Calculated properties

Q: What does r²SCAN on HSE06 geometries give for a substitutional Ga impurity at the Al site next to a N interstitial in wurtzite AlN (space group P6_3mc, No. 186) (charge +1, spin 1, about Cs symmetry, nucleus: Al with 4 N at 1.85 to 1.90 Å, 1.9 Å from the atom with the most spin) (remark: the isotropic part lacks core polarization)?
A: The ²⁷Al Fermi contact coupling A_iso is 22.0 MHz and the axial part b of the aluminum-27 hyperfine interaction (A∥ = A_iso + 2b) is 4.12 MHz.

Task: estimate the PBEsol on rescaled r²SCAN geometries result for a free-standing 2.92 nm thick (110) film of PtAl2 (space group Fm-3m) (14 atomic layers) (remark: not checked against measurements).
Answer: formation energy per atom relative to the parent bulk crystal at 0 K 0.111 eV per atom and excess energy normalized by the nominal surface area at 0 K 1.52 J m⁻²

Task: estimate the ωB97X-D3(BJ) result for gaseous NbCl5(NHMe2)⁺ (doublet, in loosely held pieces, cation of: pentachloro(dimethylamine)niobium).
Answer: Hirshfeld charge of the niobium atom 0.76 e, minimum Hirshfeld charge on a single Cl atom -0.22 e, max. Hirshfeld charge on one Cl atom -0.05 e, net Hirshfeld spin population at the Nb site 0.00 and Hirshfeld spin population on each Cl atom 0.00

Q: What does HSE06 hybrid DFT give for the Ti interstitial in MgSe8Zn7 (space group F-43m, No. 216) (atomically ordered alloy)?
A: The shortest Ti–Se separation, defect charge +3 is 2.46 Å, the shortest Ti–Se separation, defect charge +2 is 2.72 Å and the shortest Ti–Zn separation, defect charge +1 is 2.69 Å.

Task: estimate the G0W0@ωB97X-D3(BJ)//ωB97X-D3(BJ) result for gaseous AlH(NHtBu) (name: (tert-butylamido)hydridoaluminium) (remark: not checked against measurements).
Answer: IE of occupied level 1, numbered from the top with degenerate levels merged 7.7 eV, IE of occupied level 2, numbered from the top with degenerate levels merged 9.1 eV, IE of occupied level 3, numbered from the top with degenerate levels merged 11.1 eV, IE of occupied level 4, numbered from the top with degenerate levels merged 11.4 eV, IE of occupied level 5, numbered from the top with degenerate levels merged 12.0 eV and IE of occupied level 6, numbered from the top with degenerate levels merged 12.2 eV

Q: What does PBEsol on HSE06 geometries give for a substitutional Ge impurity at the Ga site next to a substitutional Mg impurity at the Ga site in beta-Ga2O3 (space group C2/m, No. 12) (charge +1, spin 1/2, on the Ga site with 4 O at a mean 1.84 Å and the Ga site with 6 O at a mean 2.00 Å, about C1 symmetry, nucleus: Mg with 6 O at 1.99 to 2.11 Å, part of the defect, 2.1 Å from the atom with the most spin)?
A: The e²qQ/h for ²⁵Mg is -3.66 MHz and the atomic spin population (Voronoi partitioning) is -0.002 electrons.

Task: estimate the PBEsol ΔSCF on r²SCAN geometries result for an O atom (bonded to 2 Al at 1.72 to 1.88 Å and 1 Y at 2.17 Å; bonded to the added Y; 3.4 Å into the amorphous Al2O3 from the electrode's outer plane) at Y on Al's site (2.4 Å into the amorphous Al2O3 from the electrode's outer plane) in a stack of Mo(110)–amorphous Al2O3–Mo(110) junction with O added at an areal density of 6.2 nm⁻² (remark: atoms' shifts narrowly missed their lab check; one small model of the interface; the stack has a lower, rebuilt form; the oxide's binding energies are probably too high).
Answer: O 1s core-electron binding energy (CEBE) from the Fermi level, with one-line calibration to experiment 531.00 eV

Q: What does DD-PBE0 on HSE06 geometries give for N on O's site next to Ta on Hf's site in HfZrO4 (space group Pc) (polar orthorhombic phase, Hf and Zr in alternate (001) planes, charge +1, spin 1/2, on the O site with 2 Hf and 1 Zr at a mean 2.11 Å, about C1 symmetry, nucleus: Zr with 6 O at 2.03 to 2.26 Å and 1 N at 2.28 Å, 2.28 Å from the atom with the most spin) (remark: this charge is never the stable one)?
A: The atomic spin population (Voronoi partitioning) is -0.007 electrons.

Task: estimate the r2SCAN meta-GGA result for a freestanding (11-20) thin film (t = 0.63 nm) of Al3Pd2 (space group P-3m1, No. 164) (3-atomic-layer-thick film) (remark: not checked against measurements).
Answer: formation energy per atom relative to the parent bulk crystal at 0 K 0.467 eV per atom and excess energy normalized by the nominal surface area at 0 K 1.49 J m⁻²

Q: What does RPBE//rev-vdW-DF2 give for N2H4* → 2 NH2* on F-precovered Rh(111) (11.9 F/nm²) (1.01 nm² surface supercell) (remark: the layer rearranges into a higher form than its reference, and a lower one may exist)?
A: The reverse activation energy relative to the separately adsorbed products is 1.25 eV.

Q: What does ωB97X-D3(BJ) give for the encounter complex in the gas-phase silyl-transfer reaction between YCl3 and Si2Cl6 yielding Y(SiCl3)Cl2 and SiCl4 (spin multiplicity 1)?
A: The entropy with respect to the infinitely separated reactants (298 K, 1 bar) is -173.0 J/(mol K), the Y–Cl bond length (additional bond between the reactants) is 2.88 Å and the overall charge on the first reactant's atoms by Hirshfeld (stockholder) partitioning is -0.35 e.

Task: estimate the HSE06 hybrid DFT result for V_Ga near the interface of SiO2 on the polar faces of Al0.25Ga0.75N (interface 1 (SiO2 against metal-polar (0001) Al0.25Ga0.75N), 3.2 Å into Al0.25Ga0.75N, bonded to 4 N) (remark: one site in one model; not converged with the cell's size; this method missed its lab check).
Answer: thermodynamic charge transition level ε(-2/-3) referenced to the Al0.25Ga0.75N valence band maximum 2.86 eV, thermodynamic transition level (-2/-3), energy below the conduction band edge of Al0.25Ga0.75N 0.86 eV, thermodynamic transition level ε(-2/-3) relative to the valence band maximum of amorphous SiO2 3.80 eV and thermodynamic transition level (-2/-3), energy below the conduction band minimum of amorphous SiO2 3.67 eV

Task: estimate the LAK on r²SCAN geometries result for an O atom (neighbours Ga at 2.11 Å (which has 6 O), In at 2.12 Å (5 O), In at 2.18 Å (5 O), In at 2.31 Å (4 O); 3.44 Å from the defect) at an O vacancy holding one H (charge -1; as H on metal; the missing O was bonded to 2 In and 1 Ga; nearest metals In at 1.6 Å, Ga at 1.8 Å, In at 2.2 Å, In at 3.5 Å and In at 3.5 Å) in amorphous In-Ga oxide (In:Ga = 2:1) (remark: such values missed their lab check; a learned potential made the glass; it may ionize in a larger cell; metals trap two of the electrons, and in HSE06 such forms are almost never as stable as charge +1).
Answer: NQCC C_Q for ¹⁷O -2.18 MHz and quadrupolar asymmetry 0.84

Task: estimate the HSE06 on r²SCAN geometries result for an O atom (bonded to 3 Ga; to 4 Ga without the defect; 2.25 Å from the defect) at an O vacancy (charge +2; the missing O was bonded to 3 Ga; nearest metals Ga at 2.0 Å, Ga at 2.1 Å, Ga at 2.7 Å, Ga at 2.7 Å and Zn at 3.2 Å) in amorphous Ga-Zn oxide (Ga:Zn = 5:1) (remark: such values missed their lab check; a learned potential made the glass).
Answer: NQCC C_Q for ¹⁷O 5.32 MHz

Task: estimate the B2GP-PLYP-D3(BJ)//ωB97X-D3(BJ) result for gaseous Se(OH)(OtBu) (name: (tert-butoxo)(hydroxo)selenium) (remark: not checked against measurements).
Answer: first vertical ionization energy 8.48 eV, adiabatic ionisation energy 8.01 eV, adiabatic electron affinity EA_ad 0.76 eV and anion vertical electron detachment energy (VEDE) 2.88 eV

Task: estimate the HSE06 hybrid DFT result for a P antisite on the In site next to a P antisite on the In site in zinc blende InP (space group F-43m, No. 216) (charge +1, spin 1/2, about C1 symmetry, nucleus: P with 3 P at 2.18 to 2.26 Å, part of the defect, 2.63 Å from the atom with the most spin) (remark: this charge is never the stable one).
Answer: atomic spin population (Voronoi partitioning) 0.228 electrons, integrated s spin density inside the atomic PAW sphere 0.079 electrons, p-projected spin magnetization within the atom's PAW sphere 0.096 electrons and d-orbital spin population in the atom's PAW sphere 0.002 electrons